Calculated properties

Calculations on BaCa3Ti4O12 [P4/mmm] with r²SCANh yield a computed bandgap of 3.07 eV. Calculations on skutterudite Sn3Ir2Te3 with r²SCAN+rVV10 yield a bulk elastic modulus of 98 GPa. Calculations on S3 Sb4 [Pnma, orthorhombic] with r²SCAN+D4 yield a shear modulus of 6 GPa and a tensile modulus of 16 GPa. With the Boltzmann equation for a metal (on r²SCAN's electron-phonon coupling, with PBEsol's spin-orbit correction), we obtain for Au5 Pd4 [I4/mmm, tetragonal] an electron MFP at room temperature of 43.5 nm, an intrinsic (phonon-limited) resistivity ρ at room temperature of 2.70 uOhm cm, a r2SCAN square-wire resistivity ρ (w = 8 nm, T = 300 K, any SOC correction included) of 10.4 uOhm cm, a Drude relaxation time at room temperature (r2SCAN, with any spin-orbit correction) of 50.6 fs, a maximum-to-minimum directional resistivity ratio from r2SCAN with any spin-orbit coupling correction of 1.10 and a minimum over directions of the phonon-limited resistivity ρ at room temperature (r2SCAN, with SOC correction if any) of 2.54 uOhm cm.